Computed values

Crystal & Symmetry & Method & Theoretical band gap [eV] \\
\hline
C$_4$MoW$_4$ & I4/m & r2SCAN & 0.0 \\